First-principles data

Task: estimate the rev-vdW-DF2 result for IrCp(CO) adsorbed on Ir(211).
Answer: d_min(Ir_ads-Ir_surf) 2.56 Å, d_min(C–Ir), adsorbate C to surface Ir 2.07 Å, longest C-C bond length in the adsorbate 1.49 Å, longest Ir-C bond length in the adsorbate 2.12 Å and C-O bond length of the adsorbed species 1.18 Å